Computed values

compound; symmetry; case; method; remark; result; measured
Fe2Ni; P-3m1, #164; (10-10) biaxial strain, ε = +1.5%; DFT-PBE; -; net magnetic moment 1.89 μB per atom; -
MgBe2As2; P-3m1, #164; -; HSE06@PBE; -; computed smallest direct gap 3.178 eV; -
Ge3Si3N8; C2; -; DFT-PBEsol; -; mean electron effective mass 0.37 electron masses; -
Mg3ZnO4; P4/mmm; -; SevenNet-l3i5 (machine-learned potential); -; formation energy -2.35 eV per atom; -
2H-WS2; P63/mmc, #194; -; GFN1-xTB (tight binding); doubtful: it relaxed to a cell whose proportions differ from the given one's by over 8%; bulk modulus 63 GPa; bulk modulus = 61 GPa
TaVCrC; P-3m1, #164; -; DFT (LDA); -; "lattice constant a 2.940 Å; lattice constant c 12.57 Å; density 10.45 g/cm³; mean distance to the nearest neighbour 2.192 Å; shortest distance from Ta to its first shell of neighbours 2.154 Å; longest distance from Ta to its first shell of neighbours 2.154 Å"; -
Zn2HfSiO6; R3; -; PBE+U; doubtful; hole mass (harmonic mean over directions) 1.394 m_e; -
NbW3SSe7; P3m1; +2% uniaxial strain along [1-100], other dimensions held; PBE+D3(BJ); -; "mean distance to the nearest neighbour 2.532 Å; shortest distance from W to its first shell of neighbours 2.433 Å; longest distance from W to its first shell of neighbours 2.563 Å"; -
W2TeO9; P-3m1; -; DFT-PBE; doubtful: it includes the strain energy of another functional's geometry; formation energy -1.63 eV per atom; -
InGa3Sb3As; P3m1, #156; -; DFT-PBE; -; density of states within about 0.2 eV of the Fermi level 0.067 states/eV per atom; -
SnPbSi; Cm, #8; -; DFT-PBE; -; formation energy 0.27 eV per atom; -
BaFCl; P4/nmm; -; DFT-PBEsol; -; static dielectric constant 8.9; -